{"formula": "ZnSiN2", "sg": "P3m1, #156", "xc": "PBEsol+D3(BJ)", "mean electron mass [electron masses]": 0.23}
{"formula": "(11-20)-oriented CSi3 surface", "sg": "P3m1, #156", "case": "thickness t = 8.4 Å", "xc": "DFT (LDA)", "electron affinity [eV]": 4.64}
{"formula": "SnGe2Si3N8", "sg": "Pm, #6", "xc": "HSE06@PBE", "theoretical widest gap near the Fermi level [eV]": 3.894, "theoretical gap between filled and empty levels [eV]": 3.894}
{"formula": "ScAlN2", "sg": "R-3m", "case": "(10-10) surface, 5.3 Å film", "xc": "PET-OMat-S (machine-learned potential)", "surface energy [J/m²]": 2.28}
{"formula": "FeB-type HfSi", "sg": "Pnma, #62", "case": "neutral Hf_i center, calculated in a cell of 32 atoms", "xc": "DFT-PBEsol", "density of states within about 0.4 eV of the Fermi level [states/eV per atom]": 0.391}
{"formula": "(111)-oriented L12 MnZn3 surface", "case": "thickness t = 8.8 Å", "xc": "DFT-PBEsol", "remark": "not the ground state; doubtful", "spin polarisation near the Fermi level [%]": -25.72}
{"formula": "RhNiPb4", "sg": "I422", "xc": "PET-OMat-S (machine-learned potential)", "bulk modulus [GPa]": 69}
{"formula": "CuI", "sg": "P3m1, #156", "case": "two-dimensional (2D) nanosheet, 1 ML", "xc": "DFT (LDA)", "theoretical smallest direct gap [eV]": 2.081, "lab value": "bulk CuI (γ, F-43m): band gap = 3.1 eV (direct)"}
{"formula": "TiIrO4", "sg": "Cmmm, #65", "xc": "DFT-PBE", "density of states within about 0.2 eV of the Fermi level [states/eV per atom]": 0.366}
{"formula": "(110)-oriented 3C-SiC surface", "sg": "F-43m, #216", "case": "10.8 Å film with H-terminated surfaces", "xc": "DFT-PBEsol", "ionization potential [eV]": 5.07}
{"formula": "NbMoSe4", "sg": "Pmma, #51", "case": "S_Se center (next to 1 Mo and 2 Nb), 1/16 substitution", "xc": "r2SCAN+D3(BJ)", "remark": "doubtful: the cells may differ in a second way, such as a distortion that only some of them made, so their differences needn't come from the stated change", "lattice constant a [Å]": 12.83, "lattice constant b [Å]": 3.375, "lattice constant c [Å]": 5.847, "mean distance from the doped site to its 3 nearest neighbours [Å]": 2.424, "change in volume per atom [%]": -0.717}
{"formula": "(11-20)-oriented Ge2SiC surface", "sg": "R3m, #160", "case": "thickness t = 8.8 Å", "xc": "DFT (LDA)", "density of states within about 0.2 eV of the Fermi level [states/eV per atom]": 0.319}
{"formula": "InGa2As2Bi", "sg": "P3m1, #156", "case": "Sn_Bi center, 1/4 substitution", "xc": "DFT-PBE", "remark": "doubtful", "density of states within about 0.4 eV of the Fermi level [states/eV per atom]": 0.168}
{"formula": "WMoS2Te2", "sg": "P3m1", "case": "Bi substituting for W, 1 in 4", "xc": "PBE+D3(BJ)", "substitution energy [eV]": 3.83}
{"formula": "Ca2CuO2Br2", "sg": "I4/mmm", "case": "sheet, 1 layer", "xc": "PBE+D3(BJ)", "cleavage energy [J/m²]": 0.34}
{"formula": "HfZrSi2O8", "sg": "I-4m2, #119", "case": "Bi_Si center (site 1 of 2), 1/6 substitution", "xc": "DFT-PBEsol", "remark": "doubtful", "substitution energy [eV]": 8.95}
{"formula": "Zr2TiN3", "sg": "P-3m1, #164", "xc": "BLYP", "density of states within about 0.4 eV of the Fermi level [states/eV per atom]": 0.357}
{"formula": "(11-20)-oriented BiP surface", "sg": "R3m, #160", "case": "thickness t = 12.2 Å", "xc": "DFT-PBEsol", "surface energy [J/m²]": 0.54}
{"formula": "Cu2InScO4", "sg": "P-3m1, #164", "xc": "DFT-PBE", "energy of formation [eV per atom]": -1.76}
{"formula": "MnP-type PtGe", "sg": "Pnma", "case": "(010) surface, 3.7 Å film", "xc": "DFT-PBE", "mean distance to the nearest neighbour [Å]": 2.561, "distance between the film's outermost nuclei [Å]": 2.866, "shortest distance between two atoms [Å]": 2.561}
{"formula": "CsRbCd2F6", "sg": "Fm-3m, #225", "xc": "revPBE+D3", "energy of formation [eV per atom]": -2.66}
{"formula": "(11-20)-oriented CdZnS2 surface", "sg": "P3m1, #156", "case": "thickness t = 7.9 Å", "xc": "PBE+D3(BJ)", "ionization potential [eV]": 6.12}
{"formula": "(11-20)-oriented AlCu surface", "sg": "R-3m, #166", "case": "thickness t = 9.6 Å", "xc": "DFT (r2SCAN)", "work function [eV]": 4.38}
{"formula": "Ge4SSe2Te", "sg": "Pm, #6", "case": "I_Se center (site 1 of 2), 1/8 substitution", "xc": "rVV10", "substitution energy [eV]": 0.49}